Calculated properties

formula & functional & remark & formation energy E$_{f}$ [eV atom⁻¹] \\
\hline
melt-quenched amorphous SiSeS (atomic ratio Si:Se:S = 20:52:28) & r2SCAN+D3 & a learned potential made the glass & -0.285 \\
amorphous Si38Al33La29 oxynitride with 8% N & DFT (r2SCAN) & a learned potential made the glass & -3.082 \\
amorphous Al65Si35 oxide & DFT (r2SCAN) & a learned potential made the glass & -3.024 \\
melt-quenched amorphous Si–La–O (25.5 at.% Si, 9.4 at.% La and 65.1 at.% O) & DFT (r2SCAN) & a learned potential made the glass & -3.123 \\
amorphous As33Si15Ge6Se46 & r2SCAN+D3 & a learned potential made the glass & -0.151 \\
melt-quenched amorphous Si–Y–Mg–O (18.1 at.% Si, 15.9 at.% Y, 3 at.% Mg and 63 at.% O) & DFT (r2SCAN) & a learned potential made the glass & -3.310 \\
melt-quenched amorphous Al–Si–O–N (24.3 at.% Al, 16.9 at.% Si, 35.9 at.% O and 22.9 at.% N) & DFT (r2SCAN) & a learned potential made the glass & -2.226 \\
amorphous Si59Ta23Sc18 oxynitride with 25% N & DFT (r2SCAN) & a learned potential made the glass & -2.510 \\
melt-quenched amorphous Si–Sr–Sc–Ti–O–N (19.9 at.% Si, 9 at.% Sr, 7.8 at.% Sc, 2.3 at.% Ti, 52.4 at.% O and 8.5 at.% N) & DFT (r2SCAN) & a learned potential made the glass & -2.927 \\
amorphous Si56Y44 oxynitride with 27% N & DFT (r2SCAN) & a learned potential made the glass & -2.768 \\
melt-quenched amorphous GeSiTeSe (atomic ratio Ge:Si:Te:Se = 12:18:39.9:30.1) & r2SCAN+D3 & a learned potential made the glass & -0.119 \\
amorphous Si65Sc25Ta10 oxide & DFT (r2SCAN) & a learned potential made the glass & -3.067 \\
melt-quenched amorphous Si–La–O (23.6 at.% Si, 11.6 at.% La and 64.7 at.% O) & DFT (r2SCAN) & a learned potential made the glass & -3.189 \\
amorphous Mg55Si36Ti9 oxide & DFT (r2SCAN) & a learned potential made the glass & -2.953 \\
amorphous Si52Mg48 oxide & DFT (r2SCAN) & a learned potential made the glass & -2.928 \\
melt-quenched amorphous Sr–Si–Ta–O–N (21.4 at.% Sr, 14.8 at.% Si, 4.9 at.% Ta, 50.1 at.% O and 8.8 at.% N) & DFT (r2SCAN) & a learned potential made the glass & -2.857 \\